Task: estimate the GGA-PBEsol result for Mn2CdSi (110) [P4/mmm] (5.8 Å film).
Answer: work function 4.43 eV

Task: estimate the GGA-PBEsol result for TaNbO5 (010) [Cm] (9.6 Å film).
Answer: electron affinity 4.08 eV

Task: estimate the HSE06@PBE result for Rb2AgInCl6 double perovskite [Fm-3m].
Answer: calculated band gap 2.31 eV

Q: What does GGA-PBEsol give for an ultrathin sheet of HfSSe [R3m] (4 layers) (remark: doubtful)?
A: The ionization potential is 6.36 eV.

Task: estimate the PBE+D3(BJ) result for an ultrathin sheet of tetradymite-type Bi2Se2Te (3 layers).
Answer: mean distance to the nearest neighbour 2.944 Å, height between the outermost atoms 26.65 Å and mean spacing of the layers 9.683 Å

Q: What does GGA-PBEsol give for NaAgCl2 (110) [P4/mmm] (11.0 Å film)?
A: The calculated smallest direct gap is 2.584 eV.

Q: What does r²SCAN give for a neutral Mg vacancy (site 3 of 8) in MgS [P3m1] (64-atom cell, Mg-rich)?
A: The defect formation energy is 6.37 eV.

Q: What does DFT-LDA give for Tl on the Cd site (Tl_Cd) (next to 4 Se) in ordered Cd0.5Zn0.5S0.5Se0.5 [Cm] (under +1.5% of biaxial strain in the (11-20) plane (on the ordered crystal's own axes), 12.5% Tl) (remark: doubtful)?
A: The net spin moment of the cell is 0.476 μB and the largest spin moment on one atom is 0.088 μB.

Q: What does GGA-PBEsol give for Sr2TiSnO6 [Fm-3m]?
A: The density is 5.776 g/cm³, the mean distance to the nearest neighbour is 2.127 Å, the lattice constant a is 7.955 Å and the mean distance from Sr to its 12 nearest neighbours is 2.813 Å.

Task: estimate the r²SCAN result for a neutral Zn vacancy defect (Vac_Zn) (site 5 of 5) in 15R-ZnS [R3m] (40-atom cell, S-rich) (remark: doubtful: it includes the strain energy of another functional's geometry).
Answer: defect formation energy 2.51 eV

Q: What does r2SCAN+rVV10 give for a neutral Mo vacancy defect (Vac_Mo) in ordered W0.5Mo0.5S2 [P-3m1] (48-atom cell) (remark: doubtful)?
A: The net spin moment of the cell is 2 μB and the largest spin moment on one atom is 0.209 μB.

Q: What does GFN1-xTB (tight binding) give for Sn2PbGe8Si3 [Cm]?
A: The highest zone-centre vibration of the computed cell is 419.1 cm⁻¹.